Simulation summary

With HSE06 (relaxed in HSE06), we obtain for nitrogen incorporated in place of oxygen in an amorphous Ga-Zn-O network (Ga-to-Zn ratio of 2 to 1) (in place of an O atom that had two Ga neighbors at 1.80 and 1.84 Å and one Zn neighbor at 2.13 Å) (remark: a learned potential made the glass; not checked against measurements, and a related check on crystals missed; one site in one model) a reaction energy of filling the O vacancy (negative if favourable) (from ½N2, charge 0 when empty and -1 when filled, Fermi level at the conduction band minimum) of 0.04 eV and a reaction energy of filling the O vacancy (negative if favourable) (from ½N2, charge +2 when empty and -1 when filled, Fermi level at the conduction band minimum) of -0.95 eV.